Computed values

transition-state theory with Eckart tunneling on CCSD(T)//ωB97X-D3(BJ) predicts that the gas-phase reaction GeH4 + CH3SH → GeH3SCH3 + H2 (remark: the same calculation in ωB97M-V missed its lab check on rates; its basis overbinds saddles with such heavy atoms, so the barrier is probably too low) has a log₁₀ of the second-order rate constant (cm³ molecule⁻¹ s⁻¹) in the infinite-pressure limit at 100 °C of -43.1, a log₁₀ of the second-order rate constant (cm³ molecule⁻¹ s⁻¹) in the infinite-pressure limit at 200 °C of -37.0, a log₁₀ of the second-order rate constant (cm³ molecule⁻¹ s⁻¹) in the infinite-pressure limit at 300 °C of -32.8 and a log₁₀ of the second-order rate constant (cm³ molecule⁻¹ s⁻¹) in the infinite-pressure limit at 400 °C of -29.7.
optB88-vdW//rev-vdW-DF2 predicts that decomposition of adsorbed CC(CF3)O to adsorbed CF3CO and adsorbed atomic carbon on the Ir(100) surface (remark: the same calculation in rev-vdW-DF2 missed its lab check) has a barrier height from the adsorbed reactant to the transition state of 0.88 eV.
DD-r2SCAN predicts that a selenium dopant on an oxygen site in beta-Ga2O3 (at the O site with 3 Ga neighbors (average distance 1.91 Å), spin moment 1 μB in the +3 charge state and 0 μB in the +2 charge state) (remark: one charge is never the lowest (negative U); such barriers missed their lab check, and real ones can be far lower) has an electron capture barrier Eb (classical, CCD, initial charge state q = +3) of 1.42 eV and a Marcus barrier for conduction-band electron capture by the +3 charge state of 1.81 eV.
LAK on r2SCAN geometries gives Br-doped InGaZnO4 (R3m, 2.78% of O sites substituted, 1.4×10²¹ cm⁻³) (layered host with Ga and Zn in separate planes, neutral periodic dopants, site surrounded by 1 Ga and 3 Zn, undoped r2SCAN lattice kept, Wyckoff site symmetry m, no SOC) (remark: not checked against measurements) an impurity potential seen by electrons 1.51 eV from EC at a crystal momentum transfer of 0.73 Å⁻¹ (rms matrix element × V_cell) of 25 eV Å³.
r2SCAN molecular dynamics predicts that one impact of a neutral 50 eV Kr atom on fluorinated (-111) surface of monoclinic HfO2 with 18.3 fluorine atoms per square nanometer (normal incidence, impact parameter 1.14 Å to F (1.0 Å above the top) and 1.30 Å to Hf (0.5 Å below the top), slab at 0 K) (remark: not checked against measurements; a longer run might end differently; one trajectory, not a mean) has a count of broken slab bonds among the remaining atoms after relaxation of 3 and a bond formation count in the slab between the remaining atoms, after relaxing of 1.
HSE06 on r2SCAN geometries predicts that an O atom (bonded to 2 In and 1 Ga; 3.32 Å from the defect) at an O vacancy (charge 0; the missing O was bonded to 1 In and 2 Ga; nearest metals In at 1.2 Å, Ga at 1.6 Å, Ga at 3.2 Å, Ga at 3.3 Å and Ga at 3.4 Å) in amorphous In-Ga-Zn oxide (In:Ga:Zn = 1:4:1) (remark: such values missed their lab check; a learned potential made the glass; includes a lasting rearrangement of the glass) has an electric quadrupole coupling constant C_Q of the O-17 nucleus of 4.98 MHz.
r2SCAN on HSE06 geometries gives the complex formed by a chlorine dopant on a carbon site and a gallium dopant on a silicon site in 4H-CSi (4H polytype, charge +1, spin 1/2, on the hexagonal site of C and the hexagonal site of Si, about Cs symmetry, nucleus: C with 4 Si at 1.88 to 1.90 Å, 4.39 Å from the atom with the most spin) (remark: in a test radical the isotropic part was over 25% off the all-electron value) an A_iso(¹³C) of 20.1 MHz and a dipolar ¹³C hyperfine coupling constant T (A∥ = a_iso + 2T) of 1.75 MHz.
optB88-vdW//rev-vdW-DF2 gives SiCl4 adsorbate on tetragonal MoSi2(112) (Si termination) precovered with (CH3)3CN at 2.4 nm⁻² (A = 1.65 nm²) (remark: the same calculation in rev-vdW-DF2 missed its lab check on clean surfaces) an adsorption energy E_ads (negative = bound) of -0.57 eV.
DFT (r2SCAN) predicts that Bi on N's site in Ti2N (space group P42/mnm) (remark: not checked against measurements) has a solution energy of Bi relative to bulk Bi and N2 of 11.05 eV.
r2SCAN+rVV10 predicts that an AgAlP2Se6 monolayer with the CuInP2S6 prototype structure (P↑, relaxed from a polar initial configuration) (remark: not checked against measurements; it has no polar well) has a valence band maximum relative to the vacuum above (at M) of -5.699 eV and a conduction band minimum at Γ relative to the top vacuum level of -3.818 eV.
r2SCAN+rVV10 with HSE06 band edges predicts that nickel in an interstitial position in orthorhombic Sb2Se3 (optimal growth conditions for doping, Ni at -0.44 eV on a chemical-potential scale where the pure element is 0) (remark: a lower state may be missing; not checked against measurements) has an energy of formation for net charge +2 with the electron chemical potential at the VBM of 0.06 eV, an energy of formation for net charge +1 with the electron chemical potential at the VBM of 0.29 eV, an energy of formation for net charge 0 with the electron chemical potential at the VBM of 0.95 eV and a formation energy for EF in the middle of the band gap of 0.95 eV.
DFT (r2SCAN) predicts that an O atom (neighbours Zn at 1.86 Å (which has 3 O), Ga at 1.87 Å (4 O), Ga at 1.89 Å (4 O); 3.33 Å from the defect) at an O vacancy (charge +2; the missing O was bonded to 2 In and 1 Ga; nearest metals In at 2.3 Å, In at 2.3 Å, Ga at 3.2 Å, Ga at 3.3 Å and Ga at 3.3 Å) in amorphous oxide with a metal composition of In:Ga:Zn = 1:1:2 (remark: not checked against measurements; a learned potential made the glass; includes a lasting rearrangement of the glass; without the cell's charged background, about 0.2 eV higher per unit of positive charge; with the core hole its sign may differ) has an initial-state chemical shift of the O 1s binding energy from its mean in the defect-free film of 0.74 eV and an initial-state ΔBE(O 1s) vs. the same atom without the defect of 0.85 eV.
DFT (r2SCAN) gives oxygen in an interstitial position in NbSi2 (space group P6_222, No. 180) (most stable position, O coordination: 2 Si) a q_Bader(O) of -1.72 e and a volume of the O atom's Bader basin of 9.9 Å³.
PBE0-D3(BJ) on r2SCAN+rVV10 geometries gives the reaction Mg-O + NH3 → Mg-NH2 + H-O of one molecule with one Mg-O bond in amorphous MgSiO3 (at one 1.88 Å bond picked for a low product, with the attacked Mg bonded to 4 O, and the leaving O to 1 Si and 2 Mg at angles of 118° and 119° to the bond) (remark: a learned potential made the glass; the attacked bond doesn't fully break) a calculated Eg (Γ point, TS) of 6.39 eV and a calculated cell bandgap at the Γ point after the reaction of 5.96 eV.
optB88-vdW//rev-vdW-DF2 predicts that the elementary step Si3H8* → SiH3SiHSiH3* + H* on RuSi(110) (CsCl structure, Ru/Si termination) precovered with 12.3 O nm⁻² (A = 0.97 nm²) (remark: the same calculation in rev-vdW-DF2 missed its lab check on clean surfaces' barriers; the surface itself rearranges; an adsorbed state may be short-lived; the layer rearranges into a lower form than its reference; the layer has a lower arrangement that the search missed; the barrier may be too high, as the path starts above the reactants' lowest state; counts from the reactant's rearranged layer; the top may be too high, as its layer is in a higher form than the reactant's; the search may have missed a lower arrangement of the layer; may include a further rebuilding of the surface; a lower path, on which other bonds change too, may exist) has an activation energy of the reverse reaction from the separately adsorbed products of 1.00 eV.
harmonic transition-state theory on rev-vdW-DF2 gives the reaction SiH4* + Cl* → SiH3* + HCl* on Si-terminated MnP-type RhSi(011) (axes b < a < c) precovered with 8.8 Cl per nm² (A = 1.58 nm²) (remark: this method missed its lab check on clean surfaces' barriers; DFT didn't follow the whole path) a common logarithm of the rate constant of the forward reaction in s⁻¹ per site, at 200 °C and unit coverages of 2.1, a common logarithm of the rate constant of the forward reaction in s⁻¹ per site, at 300 °C and unit coverages of 3.6, a common logarithm of the rate constant of the forward reaction in s⁻¹ per site, at 400 °C and unit coverages of 4.6 and a log10 of the site-normalized backward rate constant in s⁻¹ at unit coverages, 300 °C of 1.7.
DFT-PBEsol gives the band of the O-H stretch of OH bonded to Hf (the 3rd highest in wavenumber of 3 such; one mode per cell) at the reacting site before the step Hf-O-H* + TiCl4 → Hf-O-TiCl3* + HCl (earlier: HfCl4 binds at O-H and loses Cl as HCl, then H2O replaces the grafted group's Cl with OH, releasing HCl (three times)) on Q³ α-cristobalite SiO2(101) surface (4.9 SiOH nm⁻²) (simulation cell of 1.6 nm²) (remark: not checked against measurements; rough, from few k-points) an absolute IR intensity A per cell (E ∥ surface, both directions summed) of 51 km/mol.
DFT-PBEsol predicts that the band of the symmetric Si-Cl stretch of Cl bonded to Si (mixed with the Si-Si stretch of Si bonded to three Cl and Si; the highest in wavenumber of 3 such; one mode per cell) at the reacting site after the step O-H* + Si2Cl6 → O-Si(SiCl3)Cl2* + HCl (SiCl3 = trichlorosilyl) on amorphous InGaZnO4 with 6.9 OH per nm² (1.2 nm² cell) (remark: such values missed their lab check in r2SCAN+rVV10; one small patch, and a learned potential made the glass; the product may have lower forms) has a harmonic frequency ω of 594 cm⁻¹.
DFT (r2SCAN) predicts that a Zn atom (bonded to 6 O; to 5 O without the defect; 2.61 Å from the defect) at interstitial H (charge -1; as a hydroxyl; nearest metals Zn at 2.4 Å, Zn at 2.6 Å, Ga at 2.7 Å, In at 2.7 Å and In at 3.0 Å) in amorphous oxide with a metal composition of In:Ga:Zn = 3:2:1 (remark: not checked against measurements; a learned potential made the glass; metals trap two of the electrons, and in HSE06 such forms are almost never as stable as charge +1; includes a lasting rearrangement of the glass; without the cell's charged background, about 0.2 eV higher per unit of positive charge; with the core hole its sign may differ) has an initial-state chemical shift of the Zn 1s binding energy from its mean in the defect-free film of -0.69 eV and an initial-state ΔBE(Zn 1s) vs. the same atom without the defect of -0.60 eV.
DFT (r2SCAN) gives the C-N pair (C off-centre on a vacant Ni site and N off-centre on a vacant Ni site) in NiSi (space group Pnma) (MnP type structure, 96-site supercell, 2.58 Å apart, on lattice sites 2.65 Å apart, sharing no host neighbours, C beside 3 Si and 1 Ni, N beside 3 Si) (remark: not checked against measurements; may include binding to the vacancies beside the guests; the interaction reaches far, so further shells and periodic images may matter) a binding energy (positive for attraction) of 1.168 eV.
ωB97M-V//ωB97X-D3(BJ) predicts that the gas-phase dissociation GaH2(hmds)⁻ → GaH(hmds)⁻ + H (hmds: bis(trimethylsilyl)amido) (remark: not checked against measurements) has a reaction energy for dissociation at 0 K of 2.07 eV.
r2SCAN+rVV10 predicts that the reaction Al(CH3COO)2* + F* → Al vacancy + AlF(CH3COO)2(g) at a top Al atom (originally bonded to 5 F) on α-AlF3(01-12), five-coordinated site (cell area 1.92 nm²) (remark: not checked against measurements; a state may be metastable) has an energy cost of releasing the etch product from the surface into the gas phase of 6.45 eV.
rev-vdW-DF2 predicts that the reaction AlI3* → AlI2* + I* on Al-terminated γ-TiAl(110) precovered with 3.7 CH3CH(CH3)O per nm² (A = 1.37 nm²) (remark: this method missed its lab check on clean surfaces' barriers; the saddle has no imaginary mode on a rigid slab; the layer rearranges into a higher form than its reference, and a lower one may exist; the search may have missed a lower arrangement of the layer; the barrier may be too low, as DFT didn't follow the whole path; any barrier to entering the layer is left out; an earlier saddle may be higher) has an apparent activation energy relative to the gas-phase reactant of -0.54 eV.
LAK on r2SCAN geometries gives a Zn atom (bonded to 4 O; 2.45 Å from the defect) at interstitial H (charge +1; as a hydroxyl; nearest metals Zn at 2.4 Å, Zn at 2.4 Å, In at 2.6 Å, Ga at 2.7 Å and In at 2.9 Å) in amorphous oxide with a metal composition of In:Ga:Zn = 5:1:6 (remark: such values missed their lab check; a learned potential made the glass) a ⁶⁷Zn quadrupole coupling C_Q (eQV_zz/h) of -15.4 MHz.